amorphous gallium-zinc oxide (1:1 Ga:Zn), O atom (neighbours Ga at 1.85 Å (which has 4 O), Ga at 1.86 Å (4 O), Zn at 2.10 Å (3 O); 3.36 Å from the defect) at an O vacancy (charge 0; the missing O was bonded to 2 Ga and 1 Zn; nearest metals Ga at 1.6 Å, Zn at 1.7 Å, Ga at 2.8 Å, Zn at 3.0 Å and Ga at 3.2 Å) / r²SCAN with a full core hole (remark: such values missed their lab check; a learned potential made the glass) / shift in the O K-edge absorption threshold with respect to the same atom without the defect: -0.30 eV / shift in the center of gravity of the O K-edge absorption relative to the same atom without the defect: -0.02 eV